DFT results

| compound | case | functional | net spin moment of the cell [μB] | largest spin moment on one atom [μB] |
|---|---|---|---|---|
| zinc-blende ZnPo | neutral Zn self-interstitial, calculated in a cell of 32 atoms | DFT-HSE06 | 0.000 | 0.000 |
| alpha-quartz germanium(IV) oxide | substitutional Li on the Ge site, on 1 of 9 sublattice sites | r2SCAN+rVV10 | 3 | 0.757 |